| formula | space group | case | functional | remark | maximum zone-center phonon frequency (no LO-TO splitting) [cm⁻¹] |
|---|---|---|---|---|---|
| trigonal Ge3SeTe2 | P3m1, #156 | biaxially strained by -1.2% in the (0001) plane | LDA | without LO-TO splitting | 196 |
| tetragonal AuAg4 | I4/m, #87 | - | PET-OMat-S (machine-learned potential) | without LO-TO splitting | 140 |